At the r²SCAN level, Cu4GaAl (C2/m) shows a CIELAB lightness of 84, a redness (a*) of 0.00, a b* value of 4 and a C* value in CIELAB color space of 4.
According to r²SCAN, PdSe$_{2}$S$_{2}$ (P$\bar{1}$, No. 2) has a G of 21.1 GPa, a Young's modulus E of 54.0 GPa, a negative ratio of transverse to axial strain of 0.28, a ρ$_{calc}$ of 5.16 g/cm^3, an inverse volume compressibility of 40.1 GPa and an A$_{U}$ of 1.4.
According to r²SCAN, La2MgZn4Ga3 (P-4m2) has a 5d orbital population per La atom (occupied states) of 2.5, an occupied La 5d band centre relative to E$_{F}$ of -1.99 eV, a 4f orbital population per La atom (occupied states) of 0.1, an occupied La 4f band centre relative to E$_{F}$ of -1.47 eV, a 3d orbital population per Zn atom (occupied states) of 9.9 and an occupied Zn 3d band centre relative to E$_{F}$ of -7.41 eV.
According to r²SCAN+rVV10, Ag$_{2}$PbRuCl$_{8}$ (P$\bar{1}$, No. 2) has a m$_{e}$* at 2° from c of 2.1 m_0, an electron effective mass along a direction 15° from [1$\bar{1}$0] of 4.9 m_0 and an electron effective mass along a direction 15° from [110] of 17 m_0.
At the r²SCAN level, SrAg$_{2}$ZnGa (Imm2, No. 44) shows a mean atomic volume of 21.8 Å^3/atom.
At the r²SCAN level, Ti3NiPt2Ga2Al (Amm2) shows an absolute value of the nuclear quadrupole coupling constant of gallium of 18.2 MHz, a highest nuclear quadrupole resonance frequency of gallium of 9.40 MHz, a main component V$_{zz}$ of the EFG tensor at Al of 1.29 ×10²¹ V/m², an electric field gradient asymmetry η at the aluminum nucleus of 0.37, an absolute value of the nuclear quadrupole coupling constant of aluminum of 4.59 MHz and a highest nuclear quadrupole resonance frequency of aluminum of 1.34 MHz.
According to r²SCAN, Ni2Pt3 (P-1) has an avg. Bader charge (Ni) of 0.42 e and an avg. Bader charge (Pt) of -0.28 e.
At the r²SCAN+rVV10 level, ordered Sr$_{0.5}$Ca$_{0.5}$Se (R$\bar{3}$m, No. 166) shows a m$_{e}$* in the ab plane of 0.40 m_0 and a c-axis electron effective mass of 0.39 m_0.
At the r²SCAN level, Co$_{2}$Ni$_{5}$Pd (Pbam, No. 55) shows a saturation magnetic polarisation J$_{s}$ of 1.03 T and a spin polarization ratio at the Fermi level of -78 %.
According to r²SCAN, CaYAl$_{3}$O$_{7}$ (P2$_{1}$, No. 4) has an enthalpy of formation of -3.43 eV atom⁻¹.
At the r²SCAN+U level, MgCo5(P2O7)4 (P-1) shows a formation energy relative to the convex hull of 100 meV per atom and a ρ$_{calc}$ of 3.13 g/cm^3.
At the r²SCAN level, SrAg$_{2}$Au$_{3}$ (P6/mmm, No. 191) shows a DOS at the Fermi level (SOC included) of 0.35 per eV per atom.